[LDA on PBEsol geometries] Mo₂N (I4₁/amd), randomly distributed Cl_N substitutional defects, 19% of N sites, equivalent to 6.2 per 100 total lattice sites (remark: the perfect host distorts too; even the perfect host changes shape in PBEsol, so it may not keep this structure; a cell changed shape, which a film might not allow; not fully relaxed): electronic density of states at the Fermi energy, N(EF) = 0.63 states/(eV atom)
[LC-ωPBE-D3(BJ)/SMD//B3LYP-D4] the aqueous cleavage of the Ge-Ge bond of GeH2(GeH3)-GeH3 (a cluster model of germanium) by acid hydrolysis with H3O⁺, 3 further explicit waters, etchant at 1 mol/L, an alternative to the lowest path found, dissociative path (remark: this method missed its lab check; rough, as a constrained structure stands in for a saddle; ωB97M-V's barriers for Ge and SiGe are far above those from measured etch rates): ΔG‡(25 °C, largest rise from reactants or any earlier minimum) = 200.7 kJ/mol
[r2SCAN] Σ27 (115)[1-10] symmetric tilt grain boundary in rock-salt MgO (remark: not checked against measurements): work of separation = 1.40 J m-2
[transition-state theory on r2SCAN+rVV10] single Mo adatom on the Cu(100) surface whose outermost layer is one-quarter In (remark: not checked against measurements; the adatom is metastable, as it's lower once it enters or rearranges the surface; the adatom is partly embedded, or the surface buckles under it; functionals disagree on its spin; the added element's arrangement is assumed): k_hop per path along the easiest direction (T = 25 °C) = 1.2e+06 s⁻¹, k_hop per path along the easiest direction (T = 100 °C) = 2.2e+07 s⁻¹, k_hop per path along the easiest direction (T = 250 °C) = 6e+08 s⁻¹, k_hop per path along the easiest direction (T = 400 °C) = 3.7e+09 s⁻¹
[r2SCAN + a Boltzmann size-effect model] theta-CuGa₂ (P4/mmm), (111) single crystal, transport along [1-10], fully diffuse surface scattering (p = 0) (remark: not checked against measurements; its bulk resistivity comes from a calculation that missed its lab check): thin-film resistivity at 295 K and 5 nm thickness = 17.1 micro-ohm cm, thin-film resistivity at 295 K and 10 nm thickness = 11.9 micro-ohm cm, thin-film resistivity at 295 K and 20 nm thickness = 9.09 micro-ohm cm
[r2SCAN+rVV10] GaAs(100)-(2×2), ending in As dimers with one H each, etch step *AsH + HCl(g) → Cl (on 2 Ga) + *AsH-H (HCl splitting its H-Cl bond), in-plane supercell area: 1.28 nm2: As-H distance of the newly formed bond in the product = 1.52 angstrom
[r2SCAN] amorphous In-Zn-O with In:Zn = 1:2, O atom (bonded to 4 In at 2.17 to 2.37 Å), melt-quench model no. 2, without defects (remark: such values missed their lab check; a learned potential made the glass): ¹⁷O QCC (C_Q) = 4.49 MHz, quadrupolar asymmetry parameter ηQ = 0.39
[ωB97M-V/SMD//B3LYP-D4 with 12 explicit outer waters] Cu(C₆H₅O₇)(H₂O)²⁻ (aq), roughly tetrahedral, singlet, ligand bound by 1 alcohol OH and 2 carboxyl O, protonated at coordinated alcohol O; ligand, in any protonation state: citrate: total IAO charge on the outer water molecules = -0.57 e